When an O vacancy occupied by a single H atom in amorphous In-Ga-Zn-O (In:Ga:Zn = 5:1:6) (mean over sites, Fermi level at the conduction band minimum, against ½O2 and ½H2) is calculated with HISS (remark: a learned potential made the glass; not checked against measurements), the E_f (q = +1) is 3.22 eV.

We ran r2SCAN-D4/SMD//B3LYP-D4 on the aqueous cleavage of the Si-N bond of Si(NHSiH3)(NH2)2-NHSiH3 (a cluster model of silicon nitride) by acid hydrolysis with H3O⁺ (3 further explicit waters, etchant at 1 mol/L, associative path) (remark: this method missed its lab check; the change with temperature is unreliable; probably overstates the barrier, as another protonated group would leave first; ωB97M-V's Si-N barriers are far below those from measured etch rates) and found that its log10 of the pseudo-first-order Eyring rate constant per bond in s⁻¹ at 80 °C and 1 mol/L etchant is 4.2 and its log10 of the pseudo-first-order Eyring rate constant per bond in s⁻¹ at 160 °C and 1 mol/L etchant is 5.5.

We ran rev-vdW-DF2//r2SCAN+rVV10 on the reaction HfCp(NMe2)3 → Hf(C5H5)(NMe2)2* + NMe2* (HfCp(NMe2)3 = (cyclopentadienyl)tris(dimethylamido)hafnium) at a full inhibitor layer of ethanol (bound by EtOH → C2H5O* + ½ H2; 6.7 per nm²) on clean (110) surface of tungsten (1.48 nm² supercell) (remark: not checked against measurements; from a constrained structure, not a true saddle; the inhibitors move aside, over an unknown barrier) and found that its transition-state energy referenced to the reactants at infinite separation is 4.76 eV, its activation barrier relative to the adsorbed state is 5.42 eV and its shift of the transition-state energy by the inhibitor, inhibited less uninhibited surface, each at its best site is 7.14 eV.

We ran CCSD(T)//ωB97X-D3(BJ) on the gas-phase dissociative electron attachment e⁻ + AlCl2(OMe) → AlCl(OMe) + Cl⁻ (remark: not checked against measurements) and found that its thermodynamic threshold (T = 0 K) is 1.51 eV.

We ran binary-encounter-Bethe (BEB) theory on Hartree-Fock orbitals with an ωB97M-V threshold on gaseous RhCl (name: rhodium monochloride) (remark: not checked against measurements; Hartree-Fock's electronic state may differ from DFT's) and found that its electron-impact total ionization cross section (TICS) at 10 eV is 0.118 Å², its electron-impact total ionization cross section (TICS) at 12 eV is 0.784 Å², its electron-impact total ionization cross section (TICS) at 15 eV is 2.23 Å², its electron-impact total ionization cross section (TICS) at 20 eV is 4.43 Å², its electron-impact total ionization cross section (TICS) at 30 eV is 7.05 Å² and its electron-impact total ionization cross section (TICS) at 50 eV is 9.02 Å².

We ran r²SCAN on an In atom (with a share of the trapped electrons; neighbours O at 2.10, 2.16, 2.25 and 2.43 Å; nearest metal In at 2.86 Å; 1.75 Å from the defect) at an O vacancy (charge 0; the missing O was bonded to 3 In; nearest metals In at 1.8 Å, In at 1.8 Å, In at 2.5 Å, In at 3.4 Å and In at 3.7 Å) in In2O3 with an amorphous structure (remark: a learned potential made the glass) and found that its defect-induced increase in the s-electron population of the atom's sphere is 0.11.

We ran a collision-limit estimate on CCSD(T)//PBE0-D3(BJ) on the gas-phase reaction ZrCl4 → ZrCl3 + Cl (remark: not checked against measurements) and found that its log10 k_∞ (s⁻¹), upper bound, 200 °C is -34.5, its log10 k_∞ (s⁻¹), upper bound, 300 °C is -25.5 and its log10 k_∞ (s⁻¹), upper bound, 400 °C is -19.1.

When the etch step (*Ge)(*Si)(*SiH)SiF + HF(g) → (*Ge)(*SiH)SiF2 + *SiH (HF breaking the Si-Si back bond; Ge in place of one of the site's Si neighbours) on Si(100)-(2×1) passivated with one H per dimer atom (two per dimer) (1.18 nm² surface cell) is calculated with transition-state theory on HSE06-D3(BJ)//r2SCAN+rVV10 (remark: r2SCAN+rVV10 missed its lab check on barriers), the common logarithm of the reaction frequency per free site in s⁻¹ at 25 °C, gas supplied at 1 Torr is -19.4, the common logarithm of the reaction frequency per free site in s⁻¹ at 250 °C, gas supplied at 1 Torr is -9.8, the common logarithm of the reaction frequency per free site in s⁻¹ at 600 °C, gas supplied at 1 Torr is -4.6, the log10 of the rate constant (s⁻¹) from the adsorbed state at 25 °C is -14.7, the log10 of the rate constant (s⁻¹) from the adsorbed state at 250 °C is -3.1 and the log10 of the rate constant (s⁻¹) from the adsorbed state at 600 °C is 3.0.

We ran r²SCAN on the bound vacancy–chlorine pair in palladium in Fm-3m, cubic (chlorine with 12 Pd in its first coordination shell) (remark: not checked against measurements; run without spin, though r2SCAN would give the crystal moments) and found that its E_b of interstitial Cl to the vacancy (no ZPE, E_b > 0 for attraction) is 3.08 eV and its E_bind(Cl_i–vacancy) incl. ZPE (attraction positive) is 3.12 eV.

We ran r2SCAN-D4//ωB97X-D3(BJ) on the gas-phase dissociative ionization e⁻ + GaMe(Me-amd) → GaMe⁺ + Me-amd + 2 e⁻ (Me-amd: N,N'-dimethylacetamidinato) (remark: not checked against measurements) and found that its thermodynamic threshold (T = 0 K) is 10.07 eV.

When the gas-phase dissociative ionization e⁻ + SiH2(iBu) → SiH(iBu)⁺ + H + 2 e⁻ is calculated with CCSD(T)//ωB97X-D3(BJ) (remark: not checked against measurements), the thermodynamic threshold (T = 0 K) is 10.75 eV.

We ran r²SCAN on an O atom (bonded to 4 In; to 3 In without the defect; 2.47 Å from the defect) at an O vacancy (charge +2; the missing O was bonded to 2 In and 1 Ga; nearest metals In at 2.1 Å, In at 2.2 Å, Ga at 2.2 Å, In at 3.2 Å and In at 3.9 Å) in amorphous In-Ga-Zn oxide (In:Ga:Zn = 4:1:1) (remark: not checked against measurements; a learned potential made the glass; without the cell's charged background, about 0.2 eV higher per unit of positive charge; with the core hole its sign may differ) and found that its initial-state ΔBE(O 1s) vs. the O mean in the defect-free film is 0.45 eV and its change in the atom's initial-state O 1s binding energy on introducing the defect is 0.58 eV.

We ran HSE06//r2SCAN+rVV10 on hydroxylated anatase TiO2(001), with 4.7 terminal OH per nm², after replacing 3.1 OH per nm² by Cl (1.28 nm² cell) and found that its valence band edge of the top half of the slab, referenced to the vacuum level is -8.73 eV and its E_CBM − E_vac for the slab's top half is -5.45 eV.

When the reaction Co(CH3C(O)CHC(CH2)O)(acac)2* → Co(acac)2* + CH3C(O)CHC(CH2)O* on Co/Si-terminated CoSi(100) (acac: acetylacetonate) is calculated with harmonic transition-state theory on rev-vdW-DF2 (remark: this method missed its lab check on barriers; the barrier may be too low, as DFT didn't follow the whole path; the barrier may be far too high, as the path may not begin at the reactant's lowest pose), the log10 k_f(200 °C) in s⁻¹ is 5.8, the log10 k_f(300 °C) in s⁻¹ is 7.3, the log10 k_f(400 °C) in s⁻¹ is 8.3 and the log10 k_b (s⁻¹ per site, unit coverages) at 300 °C is 2.7.

We ran HSE06 on the O-site N dopant in amorphous InGaZnO (In/Ga/Zn = 1/3/2) (O site coordinated by two Ga (1.84, 2.01 Å) and two Zn (1.98, 2.16 Å) in the pristine host) (remark: a learned potential made the glass; not checked against measurements, and a related check on crystals missed; one site in one model) and found that its transition level (+1/−1) above E_v is 1.80 eV.

We ran r²SCAN on a single N atom inserted into amorphous Ta4N5 (1.98, 1.99, 2.05 and 2.07 Å from four nearby tantalum atoms, at one cell's lowest-energy site) (remark: a learned potential made the glass) and found that its partial charge on nitrogen from Bader analysis is -1.60 e, its approximate partial volume of N is 7.8 Å³ and its maximum host-atom displacement (N atom) is 0.22 Å.

When an O atom (bonded to 1 In, 1 Ga and 1 Zn; 3.21 Å from the defect) at an O vacancy holding two H (charge +2; as one H on metal and a hydroxyl; the missing O was bonded to 3 In and 1 Ga; nearest metals Ga at 1.8 Å, In at 2.3 Å, In at 2.3 Å, In at 2.3 Å and In at 3.5 Å) in amorphous InGaZnO_x (In/Ga/Zn molar ratio 5/1/3) is calculated with HSE06 on r2SCAN geometries (remark: such values missed their lab check; a learned potential made the glass), the ¹⁷O quadrupolar coupling constant C_Q is 5.18 MHz.

We ran optB88-vdW//r2SCAN+rVV10 on the reaction N-H* + Ru(EtCp)(dmpd) → N-Ru(dmpd)* + EtCpH (Ru(EtCp)(dmpd) = (2,4-dimethylpentadienyl)(ethylcyclopentadienyl)ruthenium) at a full inhibitor layer of acetylacetone (enol) (bound by Hacac + NH2* → C5H7O2* + NH3; 3.4 per nm²), less one molecule per cell, on amorphous Si3N4 film surface with NH2 and NH site densities of 4.3 and 4.3 nm⁻², respectively (1.16 nm² supercell) (remark: not checked against measurements; its edge-sharing tetrahedra may be unusually reactive; one patch of a glass that a learned potential made; the slab has a lower form) and found that its reaction energy between isolated reactants and isolated products is 2.03 eV.

When H migration by the interstitial mechanism in WC in P-6m2 (no tunneling, in the fastest direction, along [001]) is calculated with RPBE + harmonic transition-state theory on rescaled r2SCAN geometries and vibrations (remark: not checked against measurements), the log10 diffusivity (m²/s, T = 100 °C) is -12.1, the log10 diffusivity (m²/s, T = 400 °C) is -9.1, the log10 diffusivity (m²/s, T = 800 °C) is -7.7, the effective activation energy of diffusivity, −k_B d(ln D)/d(1/T), at 400 °C is 0.51 eV and the log10 of the diffusion pre-exponential factor D_0 (m²/s) at 400 °C is -5.3.

We ran r2SCAN+rVV10 on SiMe3(NMe2) adsorbed on fluorinated bixbyite Y2O3(111), with 3.1 bridging F per nm² (molecular adsorption, coverage 0.52 nm⁻²) and found that its total Bader charge summed over the adsorbate atoms, net of nuclear charge is 0.00 e and its adsorbate-induced shift of the vacuum level is -0.37 eV.

We ran RPBE on interstitial N at the prismatic ⟨a⟩ edge dislocation in Co in P63/mmc (Burgers vector 1/3⟨11-20⟩, line along [0001], glide plane (1-100), one defect per 8.2 Å of line) and found that its nearest-neighbor distance of N in the bulk is 1.86 Å, its Löwdin partial charge of N in bulk material is -0.91 e and its m_Hirshfeld(N) in the bulk is 0.01 Bohr magnetons.

When one He atom in hydrogenated amorphous carbon (a-C:H, 36 at.% H, C96H54 cell) (energetically preferred site in one glass model, centered 2.37 Å from the nearest atom of the unperturbed network, closest approach He–H at 2.40 Å) is calculated with rev-vdW-DF2 on r2SCAN+rVV10 geometries (remark: not checked against measurements; the glass is a bond-switching model), the dissolution energy (referenced to the free gas, negative if favorable) is 0.01 eV.

When an I atom (bonded to Ti; one of 4 alike) of intact adsorbed TiI4 on α-cristobalite SiO2(101) surface with 4.9 single silanol groups per nm² (adsorbed at an areal density of 0.61/nm²) is calculated with HSE06 ΔSCF on r2SCAN+rVV10 geometries (remark: its lab check passed, but had no case like this), the binding energy E_b of the iodine 3d5/2 level with respect to the vacuum level of the surface without adsorbates (calibrated to one measured line) is 625.16 eV.

When the gas-phase reaction RuF5 + H2 → RuHF4 + HF is calculated with transition-state theory on r2SCAN-D4//PBE0-D3(BJ) (remark: not checked against measurements; oxidative addition wasn't searched), the decadic logarithm of the rate per molecule (s⁻¹) at T = 200 °C with 100 Pa of the co-reactant is -0.3, the decadic logarithm of the rate per molecule (s⁻¹) at T = 300 °C with 100 Pa of the co-reactant is 0.4 and the decadic logarithm of the rate per molecule (s⁻¹) at T = 400 °C with 100 Pa of the co-reactant is 0.9.

We ran HSE06 ΔSCF on r2SCAN+rVV10 geometries on a Cl atom (bonded to H, and to Hf of the surface; donating an H bond to O) of intact adsorbed HCl on hydroxylated monoclinic HfO2(-111), with 2.3 terminal OH and 2.3 bridging OH per nm² (coverage 0.76 per nm²) (remark: not checked against measurements; at best metastable, as a reacted form is lower) and found that its Cl 2p3/2 core-level shift (CLS) from the line of Cl bound to H in gas-phase HCl is -1.80 eV.

We ran transition-state theory on rev-vdW-DF2//r2SCAN+rVV10 on isopropoxodimethylaluminium adsorbed on a full inhibitor layer of acetylacetone (enol) (bound by Hacac → C5H7O2* + ½ H2; 2.7 per nm²), less one molecule per cell, on clean (111) surface of copper (10 Pa gas pressure, 1.48 nm² cell) (remark: not checked against measurements; with estimated vibrations) and found that its common logarithm of the fraction of sites occupied by the intact molecule at equilibrium at 250 °C, disregarding reactions is -0.3.

When the reaction cyclo[CCH(O)CH2CH2CCHCH2CH]* + O* → cyclo[CCH(O)CH2CH2CCHCHCH]* + OH* on Rh(211) is calculated with optB88-vdW//rev-vdW-DF2 (remark: not checked against measurements), the reaction energy with each species adsorbed separately is -0.71 eV.

We ran r2SCAN+rVV10 on polar orthorhombic (Pca21) Hf0.5Zr0.5O2 with La on 6.25% of the cation sites and compensating vacancies on 1.56% of the O sites (clamped to the polar phase's (111) plane at 0% biaxial strain, in its own lowest orientation, one quasi-random Hf15Zr15La2O63 cell) (remark: not checked against measurements) and found that its computed bandgap energy (counting any defect levels) is 3.9 eV.

We ran a collision-limit estimate on PBE0-D3(BJ) on the gas-phase reaction InCl2Br → InCl2 + Br (remark: not checked against measurements) and found that its log10 k_∞ (s⁻¹), upper bound, 200 °C is -16.9, its log10 k_∞ (s⁻¹), upper bound, 300 °C is -11.1 and its log10 k_∞ (s⁻¹), upper bound, 400 °C is -7.0.

We ran PBEsol on an unsupported (100) film with a thickness of 2.94 nm, made of platinum in Fm-3m, cubic (conduction along [011] at 300 K, 15 atomic planes thick) (remark: not checked against measurements) and found that its ballistic conductance per unit width G/W is 64.9 G₀/nm, its Sharvin conductance per unit cross section G_Sh/A is 1.71 ×10¹⁵ S/m², its specific ballistic conductance (G/A) divided by its bulk value is 0.801 and its (σ/τ)/(σ/τ)_bulk at equal constant τ is 0.613.

We ran PBEsol ΔSCF on r2SCAN+rVV10 geometries on a C atom (in C8H10O2Ru; bonded to 3 C and Ru; one of 2 alike) of reacted tricarbonyl(2,3-dimethylbutadiene)ruthenium (split into C8H10O2Ru (on Mo and O) and CO (on Mo)) on Mo(110), with half a layer of O in threefold hollows (2×1) (coverage 0.89 per nm²) (remark: its lab check passed, but had no case like this; other products may be lower) and found that its E_B(C 1s) (E_F = 0, calibrated to one experimental line) is 284.98 eV.

We ran ωB97M-V//ωB97X-D3(BJ) on gaseous ZnCl2(C2H4) (name: dichloro(ethylene)zinc) (remark: DFT may falsely share the charge between the ion's pieces) and found that its ΔE for relaxation of the cation from the neutral geometry to a weakly bound fragment complex is -0.95 eV.